| crystal | space group | theory | net magnetic moment [μB/atom] |
|---|---|---|---|
| Y₄Ni₂C₅ | Pmm2, no. 25 | r²SCAN | 0.00 |
| CaPtSi | F4̄3m, no. 216 | r²SCAN | 0.00 |
| AlNbN₂ | P6₃/mmc, no. 194 | r²SCAN | 0.00 |
| Sr₂CuO₃ (distrontium cuprate) | Immm, no. 71 | r2SCAN+rVV10 | 0.00 |
| La₃TlC | Pm3̄m, no. 221 | r2SCANh | 0.00 |
| CsSrPSe4 | Pnma | r2SCAN+rVV10 | 0.00 |
| Ni₂Si₃ | P3̄m1, no. 164 | r²SCAN | 0.00 |
| CHAsO | Pmn2₁, no. 31 | r²SCAN | 0.00 |
| KBa | P3̄m1, no. 164 | r²SCAN | 0.04 |
| beta-titanium trichloride | - | rev-vdW-DF2 | 0.00 |
| Re2Se3S | P-1 | r2SCAN+rVV10 | 0.00 |
| Tl4SiO4 | I41/a | HSE | 0.00 |
| MgAl2Te4 | Fd-3m | r2SCAN+rVV10 | 0.00 |
| Sr2Cu2Tl | R-3m | GGA-PBEsol | 0.00 |
| TlClO₂ | Cmcm, no. 63 | r²SCAN | 0.00 |
| ordered Mg₀.₅Zn₀.₅P | P4/mmm, no. 123 | r²SCAN | 0.00 |